We ran vdW-DF3-opt2 on ordered Zn2PCl0.5I0.5 (R-3m) (remark: doubtful: it includes the strain energy of another functional's geometry) and found that its formation energy is -0.30 eV/atom.